Calculated properties

r²SCAN predicts that an O atom (bonded to 2 In and 1 Ga at 1.91 to 2.10 Å) in amorphous InGaZnO4 quenched at 270 K/ps (defect-free quenched configuration #4) (remark: such values missed their lab check; a learned potential made the glass) has a C_Q (e²qQ/h) of ¹⁷O of 4.90 MHz and an electric field gradient asymmetry parameter of 0.48.